First-principles data

hybrid DFT (HSE06) predicts that an O vacancy near the interface of amorphous ZrO2 on amorphous Al2O3 (0.1 Å into the amorphous Al2O3 from interface 1, at a site bonded to 1 Al + 2 Zr) (remark: one site in one model; a metastable level; the glass itself may hold the carrier; a nearby site is lower; a lower state of another sort isn't counted; this method missed its lab check) has a (0/-1) charge transition level above the VBM of amorphous ZrO2 of 4.38 eV, a trap depth below the conduction band of amorphous ZrO2, 0/-1 transition of 0.68 eV, a (0/-1) charge transition level above the VBM of amorphous Al2O3 of 4.43 eV and a trap depth below the conduction band of amorphous Al2O3, 0/-1 transition of 1.01 eV.
HISS gives hydrogen interstitial near the heterointerface of an amorphous ZrO2 film on amorphous SiO2 (distance to interface 1 = 0.8 Å, in a-SiO2, CN(O) = 1 at q = +1, CN(Zr) = 1 at q = -1) (remark: one site in one model; a metastable level in HSE06; includes a wider rearrangement of the stack; the H stays a proton, with its electrons on the stack's own atoms; not converged with the cell's size; the same calculation in HSE06 missed its lab check) a (0/-1) charge transition level above the VBM of amorphous ZrO2 of 3.11 eV.